HSE06 with spin–orbit coupling gives a MgS1−xTex (x = 0.5625)/InxAl1−xSb (x = 0.0625) heterostructure, coherently strained to (110)-oriented GaSb (remark: this method failed a lab check: barrier for electrons) a conduction band offset of In0.0625Al0.9375Sb with respect to MgS0.4375Te0.5625 of 0.107 eV. a dielectric-dependent hybrid with spin–orbit coupling gives a Ba0.5Ca0.5Sn0.5Ti0.5O3/LaxY1−xScO3 (x = 0.5) heterostructure, coherently strained to (001)-oriented SrHf0.25Ti0.75O3 (remark: this method failed a lab check: barrier for electrons) a conduction band offset of La0.5Y0.5ScO3 with respect to Ba0.5Ca0.5Sn0.5Ti0.5O3 of 1.796 eV. a dielectric-dependent hybrid with spin–orbit coupling predicts that a β-(AlxGa1−x)2O3 (x = 0.625)/β-Al1.5In0.25Ga0.25O3 heterostructure, coherently strained to (010)-oriented β-Al1.25Ga0.75O3 has a conduction band offset of β-Al1.5In0.25Ga0.25O3 with respect to β-Al1.25Ga0.75O3 of -0.416 eV, a computed Eg(β-Al1.25Ga0.75O3) of 6.737 eV and a computed Eg(β-Al1.5In0.25Ga0.25O3) of 6.444 eV. a dielectric-dependent hybrid with spin–orbit coupling predicts that a β-(AlxGa1−x)2O3 (x = 0.375)/β-Al1.25In0.25Ga0.5O3 heterostructure, coherently strained to (001)-oriented β-Al1.25In0.25Ga0.5O3 has a conduction band offset of β-Al1.25In0.25Ga0.5O3 with respect to β-Al0.75Ga1.25O3 of -0.014 eV, a computed Eg(β-Al0.75Ga1.25O3) of 5.865 eV and a computed Eg(β-Al1.25In0.25Ga0.5O3) of 5.997 eV.